Simulation summary

Compound & System & Functional & Remark & Classical electron-capture energy barrier from the crossing of the configuration-coordinate curves, initial charge 0 [eV] & E$_b$ (Marcus), electron capture, q = 0 [eV] \\
\hline
baddeleyite-type HfO$_2$ & $\mathrm{As_{O}}$ center, on the O site with 3 Hf neighbours at a mean 2.08 Å, net spin 1 μB at charge 0 and 0 μB at charge -1 & HISS & one charge is never the lowest (negative U); such barriers missed their lab check, and real ones can be far lower & 0.56 & 0.57 \\